Calculated properties

We ran HSE06 on r2SCAN geometries on a Zn atom (bonded to 4 O; 3.82 Å from the defect) at interstitial H (charge +1; as a hydroxyl; nearest metals Zn at 2.5 Å, Zn at 2.6 Å, Zn at 2.6 Å, Zn at 2.7 Å and Zn at 2.7 Å) in amorphous oxide of Ga and Zn in the atomic ratio 1:5 (remark: such values missed their lab check; a learned potential made the glass; includes a lasting rearrangement of the glass) and found that its ⁶⁷Zn quadrupolar coupling constant C_Q is 24.2 MHz.
We ran HSE06 on r2SCAN geometries on a Zn atom (bonded to 4 O; 3.07 Å from the defect) at an O vacancy (charge 0; the missing O was bonded to 1 In and 3 Zn; nearest metals In at 2.1 Å, Zn at 2.2 Å, Zn at 2.5 Å, Zn at 2.7 Å and Zn at 3.1 Å) in amorphous oxide of In and Zn in the atomic ratio 1:5 (remark: such values missed their lab check; a learned potential made the glass; it may ionize in a larger cell) and found that its ⁶⁷Zn quadrupolar coupling constant C_Q is 28.1 MHz.